Calculated properties

[GGA-PBEsol] AlSc2Y (#99), (110) surface, film 11.7 angstroms in thickness: γ_surf = 1.20 J m-2
[PET-OMat-S (machine-learned potential)] MgPb2S2Se (P3m1), (11-20) surface, 10.1 Å film: γ_surf = 0.40 J m-2
[r2SCAN meta-GGA] TaHfGe (#129), (101) surface, film 10.2 angstroms in thickness: γ_surf = 2.86 J m-2
[HISS] In3ScY2Se6 (#12), (010) surface, film 18.0 angstroms in thickness (remark: doubtful: it includes the strain energy of another functional's geometry): γ_surf = 0.65 J m-2
[r2SCAN+SOC] HgCaO2 (#166), (11-20) surface, film 3.6 angstroms in thickness (remark: doubtful: it includes the strain energy of another functional's geometry): γ_surf = 0.56 J m-2
[optPBE-vdW] CaTaGe (P4/nmm), (101) surface, 10.8 Å film (remark: doubtful: it includes the strain energy of another functional's geometry): γ_surf = 1.69 J m-2
[DFT-LDA] TiW2NbO8 (Cmm2), (010) surface, 10.3 Å film (remark: doubtful: it includes the strain energy of another functional's geometry): γ_surf = 1.52 J m-2
[r2SCAN meta-GGA] V2AlTiC4 (#12), (010) surface, film 5.9 angstroms in thickness: γ_surf = 3.04 J m-2